Task: estimate the r²SCAN result for AlMo3Se3 (P63/m).
Answer: calculated band gap Eg 0.00 eV

Task: estimate the r²SCAN result for Sr2Ga2B2O5(BO3)2 (C2).
Answer: calculated band gap Eg 4.72 eV